{"formula": "HfO2 (hafnium oxide)", "sg": "Pca2_1, orthorhombic", "case": "Va(Hf) center", "xc": "HSE06", "E(+1/0) - E_VBM [eV]": 1.24, "E_CBM - E(+1/0) [eV]": 4.84, "E(0/−1) - E_VBM [eV]": 1.52, "E_CBM - E(0/−1) [eV]": 4.56, "E(−1/−2) - E_VBM [eV]": 1.74, "E_CBM - E(−1/−2) [eV]": 4.34}